Tb2Te4O11 in C2/c, no. 15
functional: DFT-r2SCAN
mean phonon frequency (Tb): 135 cm-1
mean phonon frequency (Te): 185 cm-1
mean phonon frequency (O): 414 cm-1

Sr2SnSbAs in P21/m, no. 11
functional: r²SCAN+rVV10
mean phonon frequency (Sr): 105 cm-1
mean phonon frequency (Sn): 109 cm-1
mean phonon frequency (Sb): 96 cm-1
mean phonon frequency (As): 140 cm-1

Ba4GeI4 in C2/m, no. 12
functional: r²SCAN+rVV10
mean phonon frequency (Ba): 78 cm-1
mean phonon frequency (Ge): 117 cm-1
mean phonon frequency (I): 61 cm-1

Ga4TeSe3 in P63mc, no. 186
functional: r²SCAN+rVV10
mean phonon frequency (Ga): 170 cm-1
mean phonon frequency (Te): 117 cm-1
mean phonon frequency (Se): 147 cm-1

Lu3Ni6Si2 in Im-3m
functional: DFT-r2SCAN
mean phonon frequency (Lu): 108 cm-1
mean phonon frequency (Ni): 189 cm-1
mean phonon frequency (Si): 295 cm-1

Ba3MgPt2O9 in P-3m1, no. 164
functional: DFT-r2SCAN
mean phonon frequency (Ba): 110 cm-1
mean phonon frequency (Mg): 273 cm-1
mean phonon frequency (Pt): 191 cm-1
mean phonon frequency (O): 359 cm-1

CrPTeS3 in C2/m, no. 12
functional: r²SCAN+rVV10
mean phonon frequency (Cr): 224 cm-1
mean phonon frequency (P): 378 cm-1
mean phonon frequency (Te): 113 cm-1
mean phonon frequency (S): 249 cm-1

CsBiZnTe3 in Cmcm, no. 63
functional: r²SCAN+rVV10
mean phonon frequency (Cs): 53 cm-1
mean phonon frequency (Bi): 70 cm-1
mean phonon frequency (Zn): 124 cm-1
mean phonon frequency (Te): 92 cm-1

CaFeF5 in P21/c, no. 14
functional: r²SCAN+U
mean phonon frequency (Ca): 224 cm-1
mean phonon frequency (Fe): 287 cm-1
mean phonon frequency (F): 276 cm-1

BaIn2O4 in P21/m, no. 11
functional: DFT-r2SCAN
mean phonon frequency (Ba): 104 cm-1
mean phonon frequency (In): 176 cm-1
mean phonon frequency (O): 382 cm-1

LiYMo3O8 in P3m1, no. 156
functional: r²SCAN+U
mean phonon frequency (Li): 509 cm-1
mean phonon frequency (Y): 160 cm-1
mean phonon frequency (Mo): 222 cm-1
mean phonon frequency (O): 440 cm-1

Ca6ZrSe8 in Fm-3m
functional: r²SCAN+rVV10
mean phonon frequency (Ca): 180 cm-1
mean phonon frequency (Zr): 146 cm-1
mean phonon frequency (Se): 135 cm-1